Calculations on the point defect Sn_Ta in cubic perovskite KTaO₃ (1-in-8 replacement) with AM05 (remark: doubtful: it includes the strain energy of another functional's geometry) yield a substitution energy E_sub of 6.24 eV.
Calculations on the point defect In_Bi in Ba3 Bi1 O1 (Pm3̄m) (1-in-8 replacement) with PET-OMAD-S (machine-learned potential) yield a substitution energy E_sub of 1.07 eV.